Simulation summary

- methylated amorphous SiO2 (a model of SiOCH), with 2.8 Si-CH3 and 1.4 OH per nm², CF3COOH adsorbed, 1.45 nm² cell, gas at 10 Pa: transition-state theory on HSE06-D3(BJ)//r2SCAN+rVV10 (remark: not checked against measurements; one patch of a glass that a learned potential made; the slab may have a lower form) log10(equilibrium coverage) of the molecularly adsorbed species at 250 °C, as a fraction of sites and with reactions neglected -6.4
- β-Si3N4(0001) with 6.0 × 10¹⁴ cm⁻² OH and 6.0 × 10¹⁴ cm⁻² NH, bis(cyclopentadienyl)dimethylhafnium adsorbed, at a gas pressure of 10 Pa, in a 1.50 nm² simulation cell: transition-state theory on ωB97M-V//r2SCAN+rVV10 (remark: not checked against measurements; the slab has a lower form) log10(equilibrium coverage) of the molecularly adsorbed species at 250 °C, as a fraction of sites and with reactions neglected -7.2
- bare tungsten(110), HfI4 adsorbed on a full inhibitor layer of acetylacetone (enol) (bound by Hacac → C5H7O2* + ½ H2; 2.7 per nm²), less one molecule per cell,, at a gas pressure of 10 Pa, in a 1.48 nm² simulation cell: transition-state theory on rev-vdW-DF2//r2SCAN+rVV10 (remark: not checked against measurements; with estimated vibrations) log10(equilibrium coverage) of the molecularly adsorbed species at 250 °C, as a fraction of sites and with reactions neglected 0.0